Simulation summary

Q: What does ωB97X-D3(BJ) give for the gas-phase protonolysis TS for Al(CH₃)₃ + N₂H₄ → Al(NH₂NH)(CH₃)₂ + CH₄ (along the singlet reaction coordinate)?
A: The magnitude of the imaginary frequency is 1479 cm-1, the Al-H distance (additional bond between the two reactants) is 1.79 Å, the Al-H Mayer bond order (additional bond between the two reactants) is 0.17 and the total Hirshfeld charge on the first reactant's atoms is -0.02 e.

Task: estimate the HSE06 on r2SCAN geometries result for a Ga atom (bonded to 4 O; 3.89 Å from the defect) at interstitial H (charge -1; as a hydroxyl; nearest metals Zn at 2.2 Å, Zn at 2.3 Å, In at 2.5 Å, Zn at 2.7 Å and Zn at 2.9 Å) in In-Ga-Zn oxide (amorphous, 1:1:4 metal atomic ratio) (remark: such values missed their lab check; a learned potential made the glass; metals trap two of the electrons, and in HSE06 such forms are almost never as stable as charge +1; includes a lasting rearrangement of the glass).
Answer: quadrupole coupling C_Q of ⁷¹Ga 15.2 MHz

Task: estimate the HSE06 on r2SCAN geometries result for an O atom (bonded to 1 In, 1 Ga and 2 Zn; 3.43 Å from the defect) at an O vacancy (charge +2; the missing O was bonded to 1 Ga and 3 Zn; nearest metals Zn at 2.1 Å, Zn at 2.6 Å, Zn at 2.7 Å, Ga at 2.9 Å and In at 3.5 Å) in InGaZnO₄ in the amorphous phase (remark: such values missed their lab check; a learned potential made the glass).
Answer: quadrupole coupling C_Q of ¹⁷O 2.02 MHz

Q: What does RPBE give for Mn at the Rh/TaN coincidence phase boundary, (111) plane of Rh against the Ta-terminated (0001) plane of WC-type TaN (1 solute per 1.00 nm², 16:13 surface unit cell match, twist angle 13.9°, TaN strain 1.5% and 1.5%) (remark: the same calculation in r2SCAN missed its lab check; an idealized interface, with no sites tried inside the TaN; the conductor would break within itself first)?
A: The Rice-Wang change in the work of separation per solute atom (negative if embrittling) (solute on the TaN fracture surface) is 0.69 eV.

Q: What does LDA on rescaled PBEsol geometries give for the (1 1 2̄ 10)-oriented surface of cobalt (P6₃/mmc, #194) (vicinal to (0001), no surface reconstruction) (remark: not checked against measurements)?
A: The surface energy is 3.21 J/m2.

Q: What does transition-state theory on HSE06-D3(BJ)//r2SCAN+rVV10 give for the reaction Mo(CO)6 → MoC6O6(NH2)* (in which the surface's Si-N bond parts, with what it took from the surface in brackets) at a full inhibitor layer of butanoic acid (bound by nPrCOOH + NH2* → C4H7O2* + NH3; 4.3 per nm²), less one molecule per cell, on a-Si₃N₄ surface bearing 4.3 NH₂ groups and 4.3 NH groups per nm² (supercell area 1.16 nm², p_gas = 10 Pa) (remark: not checked against measurements; its edge-sharing tetrahedra may be unusually reactive; one patch of a glass that a learned potential made; the slab has a lower form; with estimated vibrations)?
A: The log10 of the net rate per site in s⁻¹, ignoring competing reactions (150 °C) is -15.5, the log10 of the net rate per site in s⁻¹, ignoring competing reactions (250 °C) is -12.6 and the log10 of the net rate per site in s⁻¹, ignoring competing reactions (350 °C) is -11.0.

Q: What does r2SCAN+rVV10 give for a free-standing (001) film of 6 cation layers cut from brookite (Pbca) TiO2 (indexed on a 9.2 × 5.4 × 5.1 Å cell, with 2 HCl taken up on each face per 50 Å² cell) (remark: not checked against measurements)?
A: The mean bond length in cation layer 1 (counted from the surface, mean of both faces) is 1.959 Å, the mean bond length in cation layer 2 (counted from the surface, mean of both faces) is 1.944 Å and the mean bond length in cation layer 3 (counted from the surface, mean of both faces) is 1.942 Å.

Task: estimate the r2SCAN+rVV10 result for (0001)-oriented wurtzite GaN between short-circuited (110)-oriented CoAl electrodes (monodomain film of 8 cation layers, abrupt interfaces, CoAl in the CsCl structure strained to match it, layer 1 at the tail of the polarization vector) (remark: not checked against measurements).
Answer: out-of-plane polar cation-anion offset in cation plane 1 0.67 Å, out-of-plane polar cation-anion offset in cation plane 2 0.65 Å, out-of-plane polar cation-anion offset in cation plane 3 0.65 Å, out-of-plane polar cation-anion offset in cation plane 4 0.65 Å, out-of-plane polar cation-anion offset in cation plane 5 0.65 Å and out-of-plane polar cation-anion offset in cation plane 6 0.65 Å

Task: estimate the r2SCAN+rVV10 result for one Ga atom on free-standing monolayer h-BN with a divacancy (remark: this method missed its lab check).
Answer: binding energy (at its deepest site, against the free atom, positive if bound) 6.72 eV, energy relative to bulk Ga (at its deepest site) -3.69 eV and energy relative to an adatom on the pristine sheet (at its deepest site) -6.39 eV

Task: estimate the r2SCAN-D4//ωB97X-D3(BJ) result for the gas-phase dissociation SiF3(SMe) → SiF2(SMe) + F (remark: not checked against measurements).
Answer: bond dissociation energy at 0 K 6.69 eV

Task: estimate the r2SCAN+rVV10 result for one In atom on free-standing pristine monolayer 1H-MoSe2 (where it lands).
Answer: Bader charge of In 0.66 e and shortest In-Se distance 2.96 Å

Task: estimate the HSE result for Mo vacancy (V_Mo) in an unsupported 2H-MoSe₂ monolayer (remark: may be a broken-symmetry spin state; such sites, shapes and spins missed their lab check).
Answer: net spin moment (charge -2) 0.0 μB

Q: What does HISS give for V_O–N complex near the a-SiO₂/a-InGaZnO₄ interface (1.3 Å from interface 1 on the amorphous InGaZnO₄ side) (remark: one site in one model; a metastable level in HSE06; includes a wider rearrangement of the stack; the same calculation in HSE06 missed its lab check)?
A: The transition level above valence band of amorphous InGaZnO4 (+2/+1) is 2.41 eV.

Q: What does ωB97M-V//ωB97X-D3(BJ) give for InH₂(NH₃)⁻(g, loosely bound complex) → InH₂⁻(g) + NH₃(g) (remark: not checked against measurements)?
A: The dissociation energy at 0 K is 0.24 eV.

Task: estimate the rev-vdW-DF2 result for a SiFI₂ surface species on C54-TiSi₂(131) with Si and Ti in the outermost layer (axis lengths a < b < c).
Answer: shortest bond from adsorbate Si to surface Ti 2.53 Å, shortest bond from adsorbate Si to surface Si 2.84 Å, shortest bond from adsorbate I to surface Ti 2.72 Å, F-Si bond length within the adsorbate 1.62 Å and longest Si-I bond length within the adsorbate 2.91 Å

Task: estimate the DD-RSH-CAM result for interstitial Zn in zinc-blende GaSb (F-43m) (remark: a lower state may be missing; this method missed its lab check).
Answer: highest stable charge 1 e and lowest stable charge 0.00 e